[PET-MAD (a learned potential)] B diffusion (q = +1) via O-Si⁴⁺-O around site 25 in thick, rough SiO2/Si(001) interface model C (Si-O-Si bond angles of 136° and 142°): energy difference for the hop (final minus initial) = -0.407 eV, migration energy = 2.61 eV
[r2SCAN (VASP, on a learned potential's structure)] C hopping along C(for Si²⁺)-C(for O)-C(for Si³⁺) at a Si(111)/SiO2 interface, model A (across 38: Si-O-Si 154°): energy difference for the hop (final minus initial) = -0.000800 eV, migration energy = 3.21 eV